First-principles data

- amorphous InGaZnO4, In atom (neighbours O at 2.05, 2.09, 2.24 and 2.34 Å; H at 1.75 Å; nearest metal In at 3.17 Å; 1.75 Å from the defect) at an O vacancy holding two H (charge 0; as two H on metals; the missing O was bonded to 2 In and 1 Zn; nearest metals In at 2.0 Å, In at 2.4 Å, Zn at 3.2 Å, Ga at 3.3 Å and Ga at 3.6 Å): r2SCAN ΔSCF (remark: not checked against measurements; a learned potential made the glass) In 3d core-level binding energy shift relative to the In average in the defect-free film 0.24 eV